VSe2 (space group R3m), sheet, 3 layers | rVV10 | cleavage energy E$_{cl}$ 0.5 J/m^2
monoclinic Mo$_3$S$_5$Te (space group Cm, No. 8), 2D form, 1 layer | r2SCAN+D3(BJ) | cleavage energy E$_{cl}$ 0.4 J/m^2
monoclinic ZrPtSSe$_3$ (space group Pm, No. 6), 2D form, 2 layers | HSE06+D3 | cleavage energy E$_{cl}$ 0.3 J/m^2
rhombohedral SbP (space group R3m, No. 160), 2D form, 3 layers | PET-OMat-S+D3(BJ) (machine-learned potential) | cleavage energy E$_{cl}$ 1.0 J/m^2
monoclinic NbWS$_2$Se$_2$ (space group C2/m, No. 12), 2D form, 1 layer | rVV10 | cleavage energy E$_{cl}$ 0.5 J/m^2
ZrSnSe4 (space group Cmc21), sheet, 1 layer | rVV10 | cleavage energy E$_{cl}$ 0.4 J/m^2
monoclinic ZrSSe (space group P2/m, No. 10), 2D form, 2 layers | r2SCAN+D3(BJ) | cleavage energy E$_{cl}$ 0.4 J/m^2
MnS2 (space group P-3m1), sheet, 3 layers | r2SCAN+rVV10 | cleavage energy E$_{cl}$ 0.3 J/m^2
monoclinic ScSbSe$_2$Te (space group Cm, No. 8), 2D form, 1 layer | rVV10 | cleavage energy E$_{cl}$ 0.4 J/m^2
rhombohedral ordered Zr$_{0.75}$Ti$_{0.25}$S$_2$ (space group R-3m, No. 166), 2D form, 3 layers | rVV10 | cleavage energy E$_{cl}$ 0.4 J/m^2
GaAl2Te3 (space group C2/m), sheet, 2 layers | r2SCAN+D3(BJ) | cleavage energy E$_{cl}$ 0.2 J/m^2
monoclinic Ta$_2$Te$_2$Se (space group C2/m, No. 12), 2D form, 1 layer | r2SCAN+D3(BJ) | cleavage energy E$_{cl}$ 0.5 J/m^2
monoclinic N$_2$S$_3$Cl$_2$ (space group P2$_1$, No. 4), 2D form, 2 layers | rVV10 | cleavage energy E$_{cl}$ 0.4 J/m^2
monoclinic Mg$_2$NiBr$_6$ (space group C2/m, No. 12), 2D form, 1 layer | PET-OMat-S+D3(BJ) (machine-learned potential) | cleavage energy E$_{cl}$ 0.2 J/m^2
trigonal Ag$_2$HfCl$_6$ (space group P-31m, No. 162), 2D form, 2 layers | r2SCAN+D3(BJ) | cleavage energy E$_{cl}$ 0.2 J/m^2
hexagonal MoSeTe (space group P6$_3$mc, No. 186), 2D form, 1 layer | r2SCAN+D3(BJ) | cleavage energy E$_{cl}$ 0.5 J/m^2
SnAs (space group R3m), sheet, 2 layers | rVV10 | cleavage energy E$_{cl}$ 0.5 J/m^2
monoclinic CrAlSe$_3$ (space group P2$_1$/m, No. 11), 2D form, 2 layers | rVV10 | cleavage energy E$_{cl}$ 0.3 J/m^2
monoclinic Bi$_5$SbSe$_2$Te$_7$ (space group Cm, No. 8), 2D form, 2 layers | HSE06+D3 | cleavage energy E$_{cl}$ 0.3 J/m^2
HfNbS2Te2 (space group P2/m), sheet, 2 layers | rVV10 | cleavage energy E$_{cl}$ 0.5 J/m^2
monoclinic ordered GeSe$_{0.5}$Te$_{0.5}$ (space group P2$_1$/m, No. 11), 2D form, 2 layers | rev-vdW-DF2 | cleavage energy E$_{cl}$ 0.5 J/m^2
monoclinic HfTe$_5$ (space group Cm, No. 8), 2D form, 1 layer | rVV10 | cleavage energy E$_{cl}$ 0.4 J/m^2
CuCN2 (space group Cmcm), sheet, 2 layers | r2SCAN+D3(BJ) (remark: doubtful) | cleavage energy E$_{cl}$ 0.6 J/m^2
monoclinic Ca$_2$PbBr$_6$ (space group C2/m, No. 12), 2D form, 1 layer | r2SCAN+D3(BJ) | cleavage energy E$_{cl}$ 0.2 J/m^2